monoclinic HfTiGeSi3 (C2, monoclinic), uniaxial strain ∥ [100]: -0.5%
functional: DFT-PBE
mean density of states in a window of roughly ±0.2 eV centred on E_F: 0.344 states/eV per atom

NbMoS3Se (P3m1), at 2 GPa
functional: DFT (LDA)
mean density of states in a window of roughly ±0.2 eV centred on E_F: 0.459 states/eV per atom